Simulation summary

cubic Mg26BeSe27 (No. 225); B3LYP; mass density 4.08 g/cm3; energy relative to competing phases 156 meV atom⁻¹
orthorhombic Co3Ga2Ge2 (No. 71); r2SCAN+rVV10; mass density 8.51 g/cm3; energy relative to competing phases 52 meV atom⁻¹; cohesive energy (E_coh) 4.28 eV/atom; electronic DOS g(EF) 0.38 per eV per atom
hexagonal Y2CuGeBi(20-21) (No. 194); DFT (r2SCAN); surface formation energy 1.12 J m-2
orthorhombic La3AlSe6 (No. 36); DFT (r2SCAN); bulk modulus K 52 GPa